{"compound": "TaWSe2Te2", "space_group": "P3m1, No. 156", "system": "+1% biaxial strain in the (0001) plane, other dimensions held", "method": "v2-sregTM", "electronic DOS in a window of about ±0.2 eV centered on the Fermi energy [states/eV per atom]": 0.500}